First-principles data

*CH3CH2C(O)CHCHCHCH → *CH3CHC(O)CHCHCHCH + *H over Rh(111) | harmonic transition-state theory on r2SCAN+rVV10//rev-vdW-DF2 (remark: the same calculation in rev-vdW-DF2 missed its lab check on barriers; the slab's lower magnetic state isn't used) | log10(k_f/s⁻¹) at 200 °C 11.3 | log10(k_f/s⁻¹) at 300 °C 11.5 | log10(k_f/s⁻¹) at 400 °C 11.7 | log10 of the reverse rate constant in s⁻¹ at 300 °C, per site at unit coverages 5.7
the reaction CCN* → C2* + N* on Ru(10-15) | harmonic transition-state theory on r2SCAN+rVV10//rev-vdW-DF2 (remark: the same calculation in rev-vdW-DF2 missed its lab check on barriers) | log10(k_f/s⁻¹) at 200 °C -3.6 | log10(k_f/s⁻¹) at 300 °C -0.7 | log10(k_f/s⁻¹) at 400 °C 1.3 | log10 of the reverse rate constant in s⁻¹ at 300 °C, per site at unit coverages -9.6
the reaction CF3C(O)O* → CF3CO* + O* on Ir(211) | harmonic transition-state theory on r2SCAN+rVV10//rev-vdW-DF2 (remark: the same calculation in rev-vdW-DF2 missed its lab check on barriers) | log10(k_f/s⁻¹) at 200 °C 0.3 | log10(k_f/s⁻¹) at 300 °C 2.4 | log10(k_f/s⁻¹) at 400 °C 3.9 | log10 of the reverse rate constant in s⁻¹ at 300 °C, per site at unit coverages 0.1
SiN(a) → N(a) + Si(a) dissociation step on the Al/Rh-terminated RhAl(110) facet | harmonic transition-state theory on RPBE//rev-vdW-DF2 (remark: only an estimate, as no saddle converged) | log10(k_f/s⁻¹) at 200 °C 0.0 | log10(k_f/s⁻¹) at 300 °C 2.2 | log10(k_f/s⁻¹) at 400 °C 3.8 | log10 of the reverse rate constant in s⁻¹ at 300 °C, per site at unit coverages 7.6
surface reaction MoO(OH)_ads → MoO_ads + OH_ads over Mo(111) | harmonic transition-state theory on RPBE//rev-vdW-DF2 (remark: no saddle was found on the path) | log10(k_f/s⁻¹) at 200 °C 10.3 | log10(k_f/s⁻¹) at 300 °C 11.1 | log10(k_f/s⁻¹) at 400 °C 11.7 | log10 of the reverse rate constant in s⁻¹ at 300 °C, per site at unit coverages 12.7
reaction Ti(CH2)* → Ti* + CH2* on Si-terminated C54-TiSi2(111) | harmonic transition-state theory on rev-vdW-DF2 (remark: this method missed its lab check on barriers; the saddle has no imaginary mode on a rigid slab) | log10(k_f/s⁻¹) at 200 °C 3.8 | log10(k_f/s⁻¹) at 300 °C 5.4 | log10(k_f/s⁻¹) at 400 °C 6.5 | log10 of the reverse rate constant in s⁻¹ at 300 °C, per site at unit coverages 8.0
reaction step Ta(NH2)Br5(ad) → Ta(HBr)(NH)Br4(ad) over ε-TaN(10-11) with nitrogen termination | harmonic transition-state theory on rev-vdW-DF2 (remark: this method missed its lab check on barriers; the barrier may be far too high, as the path may not begin at the reactant's lowest pose) | log10(k_f/s⁻¹) at 200 °C -7.3 | log10(k_f/s⁻¹) at 300 °C -3.8 | log10(k_f/s⁻¹) at 400 °C -1.3 | log10 of the reverse rate coefficient in s⁻¹ at 300 °C 6.8
*CCHCHCO → *CCCHCO + *H over W(110) | harmonic transition-state theory on RPBE//rev-vdW-DF2 | log10(k_f/s⁻¹) at 200 °C 2.3 | log10(k_f/s⁻¹) at 300 °C 4.2 | log10(k_f/s⁻¹) at 400 °C 5.6 | log10 of the reverse rate constant in s⁻¹ at 300 °C, per site at unit coverages 2.7